Computed values

abstraction reaction TiCl4 + GeH3 → TiCl3 + GeH3Cl in the gas phase / ωB97X-D3(BJ) / Hirshfeld charge on the Ti in the first product 0.49 e / Ge-Cl distance (new bond in the second product) 2.15 Å / Ge-Cl Mayer bond order (new bond in the second product) 1.01 / Hirshfeld charge on the Ge in the second product 0.33 e